When adsorbed CH₂F₂ on Rh(111) is calculated with RPBE//rev-vdW-DF2 (remark: the same calculation in rev-vdW-DF2 missed its lab check), the surface binding energy of the adsorbate, Eb (negative if bound) is 0.13 eV and the ΔEf (vs. HF(g), CH₄(g), H₂(g)) is 2.04 eV.